Computed values

formula, case, functional, remark, log10(k_f/s⁻¹) at 200 °C, log10(k_f/s⁻¹) at 300 °C, log10(k_f/s⁻¹) at 400 °C, "log10 k_b (s⁻¹ per site, unit coverages) at 300 °C"
the reaction Ru(CH3NC(CH3)NCH2)(Me-amd)(CO)2* → Ru(Me-amd)(CO)2* + CH3NC(CH3)NCH2* on Ru(0001), "Me-amd: N,N'-dimethylacetamidinate", harmonic transition-state theory on r²SCAN+rVV10//rev-vdW-DF2, "the same calculation in rev-vdW-DF2 missed its lab check on barriers; the barrier may be far too high, as the path may not begin at the reactant's lowest pose; no saddle, as the path falls straight to the products", 9.8, 10.3, 10.7, 4.1
CC(O)CO(ads) → CC(C)O(ads) + O(ads) on the Mo(111) surface, -, harmonic transition-state theory on optB88-vdW//rev-vdW-DF2, the same calculation in rev-vdW-DF2 missed its lab check on barriers, 4.8, 6.3, 7.3, -1.8
dissociation of adsorbed cyclo[CH(O)CHCHCHCH] into adsorbed Cp and O on Rh(111), -, harmonic transition-state theory on r²SCAN+rVV10//rev-vdW-DF2, the same calculation in rev-vdW-DF2 missed its lab check on barriers; the slab's lower magnetic state isn't used, 7.2, 8.2, 8.9, -1.9